Relaxed structures from a DFT study of Na on Ga's site in GaAl7N8 (Cm)

They can include metastable forms and reference structures, such as a clean host or a free molecule. Learned potentials proposed many of the starting structures, and made any amorphous part.

A periodic cell (Al28Ga3N32Na, net moment 2 μB), relaxed in HSE06 with forces of up to 0.14 eV/Å left:
64
Lattice="-5.0094 -6.2314 -5.3961 5.0094 -6.2314 5.3961 -5.0098 -6.2314 5.3975" pbc="T T T"
Al -4.993 -7.808 -2.705
N -4.379 -9.363 -1.81
Al -7.506 -9.342 -1.807
Al -2.493 -9.339 -1.804
N -4.41 -6.233 -1.799
Al -2.505 -6.234 -1.797
Al -2.473 -3.109 -1.787
N -6.91 -12.459 0.005
Al -4.937 -12.461 0.007
Na -9.975 -12.41 -0.026
N -2.15 -12.44 -0.017
N -6.946 -9.331 -0.005
Ga -5.006 -9.344 -0.008
N -1.906 -9.346 0.003
Al -4.998 -6.232 -0.001
N -1.949 -6.229 0.007
N -1.894 -3.106 0.006
Al 0.022 -3.099 0.027
Al -7.408 -10.893 0.924
N -4.434 -10.906 0.95
Al -2.531 -10.909 0.902
N -4.388 -7.758 0.907
Al -2.498 -7.79 0.904
N 0.624 -7.811 0.912
Al -2.489 -4.656 0.898
N 0.618 -4.666 0.907
N 0.687 -1.723 1.009
N 0.723 -10.631 1.06
N -6.884 -14.011 2.722
Al -5 -14.008 2.704
N -1.895 -14.026 2.705
N -6.887 -10.907 2.73
Al -4.995 -10.906 2.73
N -1.899 -10.895 2.702
Al -5.028 -7.848 2.662
N -1.878 -7.809 2.689
Al 0.014 -7.79 2.689
Al 0.018 -4.661 2.684
N -1.878 -4.648 2.687
Al -0.014 -10.895 2.775
N -4.272 -6.222 3.275
N -4.411 -15.582 3.597
N -4.368 -12.464 3.566
Al -2.471 -12.468 3.591
N -4.409 -9.343 3.607
Al -2.508 -9.341 3.599
N 0.641 -9.328 3.57
Al -2.371 -6.227 3.577
N 0.557 -6.229 3.568
Al 2.469 -6.221 3.599
Al -5.032 -15.518 5.368
Ga -5.013 -12.455 5.389
N -1.891 -12.459 5.397
N -1.929 -9.352 5.386
Ga 0 -9.332 5.395
Al -2.493 -14.01 6.295
Al -2.504 -10.902 6.288
N 0.626 -10.929 6.291
Al -2.507 -7.804 6.318
N 0.604 -7.778 6.334
Al 2.517 -7.767 6.294
Al -0.026 -10.838 8.038
N -1.902 -14.01 8.095
N -1.904 -10.901 8.089

A periodic cell (Al28Ga3N32Na, net moment 2 μB), relaxed in DD-RSH-CAM with forces of up to 0.20 eV/Å left:
64
Lattice="-5.0094 -6.2314 -5.3961 5.0094 -6.2314 5.3961 -5.0098 -6.2314 5.3975" pbc="T T T"
Al -4.992 -7.81 -2.708
N -4.378 -9.364 -1.813
Al -7.506 -9.342 -1.806
Al -2.494 -9.34 -1.805
N -4.409 -6.232 -1.799
Al -2.504 -6.234 -1.795
Al -2.472 -3.11 -1.786
N -6.912 -12.459 0.004
Al -4.935 -12.463 0.009
Na -9.976 -12.412 -0.023
N -2.151 -12.441 -0.016
N -6.945 -9.331 -0.004
Ga -5.003 -9.341 -0.008
N -1.906 -9.346 0.003
Al -4.997 -6.232 0
N -1.949 -6.229 0.008
N -1.895 -3.106 0.007
Al 0.024 -3.098 0.031
Al -7.4 -10.892 0.923
Al -2.533 -10.912 0.901
N -4.387 -7.755 0.908
Al -2.499 -7.789 0.903
N 0.624 -7.813 0.911
Al -2.49 -4.656 0.897
N 0.619 -4.665 0.909
N -4.435 -10.907 0.95
N 0.685 -1.723 1.01
N 0.725 -10.631 1.062
N -6.885 -14.011 2.722
Al -5.001 -14.006 2.702
N -1.895 -14.026 2.706
N -6.886 -10.907 2.729
Al -4.994 -10.906 2.73
N -1.898 -10.895 2.702
Al -5.029 -7.853 2.658
N -1.878 -7.809 2.688
Al 0.014 -7.79 2.686
Al 0.018 -4.661 2.684
N -1.878 -4.648 2.686
Al -0.016 -10.895 2.779
N -4.27 -6.222 3.273
N -4.412 -15.582 3.598
N -4.367 -12.464 3.565
Al -2.472 -12.468 3.591
N -4.409 -9.342 3.608
Al -2.509 -9.341 3.599
N 0.642 -9.329 3.565
Al -2.363 -6.227 3.576
N 0.557 -6.23 3.568
Al 2.467 -6.222 3.603
Al -5.033 -15.514 5.367
Ga -5.009 -12.454 5.391
N -1.891 -12.459 5.398
N -1.93 -9.352 5.385
Ga 0.002 -9.331 5.393
Al -2.493 -14.01 6.294
Al -2.505 -10.901 6.287
N 0.625 -10.93 6.292
Al -2.512 -7.806 6.319
N 0.603 -7.777 6.335
Al 2.515 -7.764 6.294
Al -0.027 -10.835 8.034
N -1.902 -14.01 8.096
N -1.904 -10.902 8.089
